{"compound": "LaNi3Ge3", "space_group": "C2/m, No. 12", "method": "r²SCAN", "compression modulus [GPa]": 100}
{"compound": "Ti3TaO3N (001)", "space_group": "Amm2, No. 38", "method": "r²SCAN", "E_surf [J/m^2]": 2.06}
{"compound": "Cd2V2O7", "space_group": "C2/m", "method": "r²SCAN", "density [g/cm³]": 4.71, "E_compound − E_competing phases [meV atom⁻¹]": -41, "atomisation energy per atom [eV atom⁻¹]": 5.02}
{"compound": "BaLa2MnO5 (102)", "space_group": "I4/mcm, No. 140", "method": "PET-MAD", "E_ads(H2, molecular) (MLIP energies and geometries) [eV]": -0.09}
{"compound": "PbMg4Zn14Sn3Te2O32", "space_group": "C2", "method": "HSE", "calculated band-gap energy (incl. SOC) [eV]": 2.83, "E_compound − E_competing phases [meV atom⁻¹]": 17}
{"compound": "Sc3Ge6SbTe12", "space_group": "P-1", "method": "r2SCAN+rVV10", "shear modulus [GPa]": 28, "E [GPa]": 67}
{"compound": "Ir3Si", "space_group": "I4/mcm, No. 140", "experiment": "formation enthalpy = -36.7 kcal/mol (298 K)", "method": "r²SCAN", "heat of formation [eV atom⁻¹]": -0.40}
{"compound": "Li11Hg4Sn4SbTe20", "space_group": "I-4, No. 82", "method": "r2SCAN+rVV10", "magnetic moment per atom [Bohr magnetons per atom]": 0.00}